First-principles data

formula & symmetry & system & functional & result \\
\hline
Ag4Cl3F & Pmmn & - & hybrid DFT (HSE06) & computed Eg (direct) 3.02 eV; computed band gap with SOC 2.22 eV \\
V5Si2P & I4/mcm & - & DFT (r2SCAN) & bare intraband plasma frequency ħω_p 3.90 eV; energy of the lowest plasmon mode 21.06 eV; solar absorptance of an opaque sample 41 %; visible transmittance T_vis at a film thickness of 10 nm 22 %; width of the photon-energy range with hyperbolic dispersion 0.00 eV; mean interband ε″ (800–2500 nm) 39 \\
GdO2 & C2/m & - & hybrid DFT (HSE06) & computed bandgap 5.50 eV \\
manganese(III) metaphosphate (MnP3O9) & Cc & - & r2SCAN+U & volume scaling exponent of the magnetic moment 0.07; bulk modulus 48.2 GPa \\
ZrTiCSb & P-3m1 & 121Sb Mössbauer spectrum & DFT (r2SCAN) & Sb isomer shift δ (vs. InSb) 0.06 mm/s; quadrupole coupling eQV_zz at the Sb site 10.52 mm/s; Vzz at the Sb nucleus -24.0 ×10²¹ V/m²; asymmetry parameter η of the Sb EFG tensor 0.00 \\
AuRhMg2 & P4/mmm & - & DFT (r2SCAN) & modulus of rigidity 54.2 GPa; Young's modulus of elasticity 140 GPa; transverse contraction ratio 0.29; mass density 9.09 g/cm^3; bulk modulus 111 GPa; universal anisotropic index 0.90 \\
ReNa2Rb3O6 & C2/m & - & r2SCAN with spin–orbit coupling & spin-splitting energy ΔE (VB) 0.00 meV; VB spin-splitting coefficient α 0.00 eV Å; CB spin splitting 0.00 meV; conduction-band spin-splitting constant α 0.00 eV Å \\
CrMoW2V & P21/m & - & DFT (r2SCAN) & mean V Bader volume 10.7 Å3; mean W Bader volume 16.8 Å3; mean Mo Bader volume 16.3 Å3; mean Cr Bader volume 12.0 Å3 \\
AuSr4 & Pm-3m & - & DFT (r2SCAN) & dip position in the reflection spectrum 460 nm; reflectance at the dip minimum 46 % \\
RhFe15 & Pm-3m & - & DFT (r2SCAN) & ħω_p 5.53 eV; rms electron group velocity at EF 4.26 ×10⁵ m/s; ρλ 9.00 ×10⁻¹⁶ Ω m²; transport spin polarization 42 % \\
K4AgCl6 & P4/mnc & - & hybrid DFT (HSE06) & max abs(m) in Ag atomic spheres 0.40 Bohr magnetons; max abs(m) in Cl atomic spheres 0.14 Bohr magnetons \\
TlLiNa2Cl4 & Cmcm & - & r2SCAN+rVV10 & convex hull distance ΔE_hull 27 meV/atom; E_coh per atom 3.32 eV/atom; mass density 3.52 g/cm^3; DFT+SOC formation energy -1.858 eV/atom \\
Gd2CoAl4Ge2 & I4/mmm & - & DFT (r2SCAN) & modulus of rigidity 71.5 GPa; Young's modulus of elasticity 172 GPa; transverse contraction ratio 0.20; mass density 6.24 g/cm^3; bulk modulus 96.7 GPa; universal anisotropic index 0.16 \\
C10H13Cl2NO4 & P-1 & - & r2SCAN+rVV10 & average partial charge on carbon by Bader partitioning 0.43 e; average partial charge on hydrogen by Bader partitioning 0.16 e; average partial charge on oxygen by Bader partitioning -1.19 e; average partial charge on nitrogen by Bader partitioning -1.12 e; average partial charge on chlorine by Bader partitioning -0.23 e \\
InRuLa5 & P4/mmm & - & DFT (r2SCAN) & minimum lanthanum–ruthenium bond distance d_min 3.02 Å; shortest La–La bond length 3.29 Å; minimum lanthanum–indium bond distance d_min 3.59 Å \\
ZnCeSbO & P4/nmm & - & DFT (r2SCAN) & Vzz at the Zn nucleus -1.12 ×10²¹ V/m²; asymmetry parameter η of the Zn EFG tensor 0.18; modulus of the zinc nuclear quadrupole coupling e²Qq/h 3.32 MHz; highest Zn NQR frequency 0.989 MHz; Vzz at the Sb nucleus 3.51 ×10²¹ V/m²; asymmetry parameter η of the Sb EFG tensor 0.01 \\